DFT results

hexagonal aluminium nitride (space group No. 186), wurtzite structure, in compression along [2-1-10], other stresses relaxed; r2SCAN (remark: past the first instability in r2SCAN); lateral strain normal to both the load axis and [0001] at 16% axial compression 3.8 %; lateral strain normal to both the load axis and [0001] at 18% axial compression 4.4 %; lateral strain normal to both the load axis and [0001] at 20% axial compression 4.5 %; lateral strain normal to both the load axis and [0001] at 22% axial compression 4.9 %; lateral strain normal to both the load axis and [0001] at 24% axial compression 5.2 %; lateral strain normal to both the load axis and [0001] at 26% axial compression 5.5 %
Si (space group Fd-3m), ordered alloy with Ga on 1 of 16 Si sites, neutral Si15Ga cell of symmetry F-43m, in tension along [111], other stresses relaxed; r2SCAN; [1-10] lateral strain at a longitudinal tensile strain of 15% -2.1 %; [1-10] lateral strain at a longitudinal tensile strain of 17.5% -2.1 %; [1-10] lateral strain at a longitudinal tensile strain of 20% -2.3 %; [1-10] lateral strain at a longitudinal tensile strain of 22.5% -2.5 %